DFT results

monoclinic HfO2 (P21/c), Nb on Hf's site next to Sn on Hf's site, in its lowest form at each charge by DD-r2SCAN (remark: not checked against measurements) -> trace of the relaxation volume tensor for q = +1, E<sub>F</sub> at the VBM -3.6 Å³, relaxation volume for q = +1, E<sub>F</sub> at the CBM -2.3 Å³, change in formation energy per unit tensile biaxial strain in the (001) plane for charge state +1 with the Fermi level at the valence band maximum 151 meV/%, strain derivative of the defect formation energy under uniaxial tension along [100], charge state +1, Fermi level at the VBM 67 meV/%
3C-SiC (F-43m), Al on Si's site next to B on Si's site, in its lowest form at each charge by DD-r2SCAN (remark: the pair may not be bound; not checked against measurements) -> trace of the relaxation volume tensor for q = -2, E<sub>F</sub> at the VBM -1.9 Å³, relaxation volume for q = -2, E<sub>F</sub> at the CBM -1.3 Å³, biaxial strain coefficient of the defect formation energy ((001) plane, tensile positive), lowest value over all orientations, charge state -2, Fermi energy at the valence-band edge 30 meV/%, maximum dE_f/dε over defect orientations for biaxial tensile strain in the (001) plane, q = -2, E<sub>F</sub> at the VBM 40 meV/%, dE_f/dε for uniaxial stress ∥ [110] (ε > 0 in tension, q = -2, E<sub>F</sub> = E<sub>VBM</sub>, min. over orientations) 15 meV/%, maximum strain derivative of the defect formation energy over orientations, uniaxial tension along [110], charge state -2, Fermi level at the VBM 24 meV/%